Calculated properties

Within ωB97X-D3(BJ), the gas-phase protolysis MoO2Cl2 + H2O2 → MoO2(OOH)Cl + HCl is found to have a d(Mo-Cl) for the reacting bond of reactant 1 of 2.24 Å, a Mayer bond order of the reacting Mo-Cl bond in the first reactant of 1.00, a Hirshfeld charge of Mo in the first reactant of 0.89 e, an internuclear distance of the reacting H–O bond in the second reactant of 0.97 Å and a second-reactant Mayer bond order for the H–O bond that undergoes reaction of 0.98.
The reaction N-H* + Hf(MeCp)2Me(OMe) → N-Hf(MeCp)2Me* + MeOH (Hf(MeCp)2Me(OMe) = methoxo(methyl)bis(methylcyclopentadienyl)hafnium) at a full inhibitor layer of acetic acid (bound by AcOH + NH2* → C2H3O2* + NH3; 4.3 per nm²), less one molecule per cell, on amorphous Si$_{3}$N$_{4}$ film surface with NH$_{2}$ and NH site densities of 4.3 and 4.3 nm⁻², respectively (1.16 nm² cell) was studied in r2SCAN+rVV10 (remark: not checked against measurements; a spectator ligand has slipped on or left its metal; its edge-sharing tetrahedra may be unusually reactive; one patch of a glass that a learned potential made; the slab has a lower form), where its ΔE$_{TS}$ (vs. separated reactants) equals 1.39 eV, its activation barrier relative to the adsorbed state equals 2.46 eV, its transition-state energy difference between the inhibited and uninhibited surfaces (inhibited − uninhibited, each at its best site) equals 1.48 eV, its E(adsorbed products) − E(separated reactants) equals 1.06 eV and its overall reaction energy, separated reactants to separated products equals 1.54 eV.
The bound B–vacancy pair, with the vacancy on the C site, in tantalum carbide (Fm-3m) was studied in r2SCAN (remark: not checked against measurements), where its common logarithm of the vacancy content per matrix atom that puts half of the B in B–vacancy complexes at 100 °C equals -61.1, its common logarithm of the vacancy content per matrix atom that puts half of the B in B–vacancy complexes at 400 °C equals -33.6 and its common logarithm of the vacancy content per matrix atom that puts half of the B in B–vacancy complexes at 800 °C equals -20.9.
An ordered monolayer of the phosphonic acid C8H19O3P (R-PO(OH)2 → RPO3H* + ½ H2, R = octyl) on unmodified cobalt (0001) (4.76 molecules per nm², 1 per cell) was studied in BEEF-vdW on rev-vdW-DF2 geometries (remark: this kind of calculation missed its lab check; such changes were mostly too negative), where its work-function modification Δϕ due to the coating equals -1.51 eV.
Within ωB97M-V//ωB97X-D3(BJ), gas-phase elimination of atomic chlorine from GaCl(OH)$_{2}$⁺ yielding Ga(OH)$_{2}$⁺ (remark: not checked against measurements) is found to have an energy of dissociation at 0 K of 1.01 eV.
Within r2SCAN + Boltzmann transport with a constant mean free path, L12 zirconium trialuminide (r2SCAN structure) (remark: this method missed its lab check) is found to have an apparent charge-carrier density from the modulus of the mean Hall constant at 295 K of 2.58 ×10²² cm⁻³ and a 295 K Hall mobility per nm of MFP of 2.49 cm2/V·s.
wurtzite-structure AlN containing 16.7 at.% magnesium and 16.7 at.% hafnium relative to total cations ((0001) film at 0% biaxial strain, one quasi-random Al32Mg8Hf8N48 cell) was studied in PBEsol (remark: not checked against measurements), where its longitudinal wave velocity along the c axis at constant electric displacement equals 7.42 km s⁻¹.
An O atom (bonded to H and C, and to Hf of the surface; donating an H bond to O) of intact adsorbed iPrOH on hydroxylated monoclinic HfO$_{2}$(-111) surface (2.3 terminal OH/nm², 2.3 bridging OH/nm²) (coverage 0.76 per nm²) was studied in r2SCAN+rVV10, where its length of the O–H bond equals 1.01 Å, its length of the O–C bond equals 1.45 Å, its r(O_ads–Hf_surf) equals 2.26 Å, its H···O hydrogen-bond length (as donor) equals 1.63 Å and its height h above the top non-H atom of the adsorbate-free slab equals 0.4 Å.